crystal	symmetry	functional	volume [Å³ per atom]
KIn5Sb5	No. 166	r2SCAN+rVV10	36.9
RbTl2BiSe3	No. 198	r2SCAN+rVV10	32.0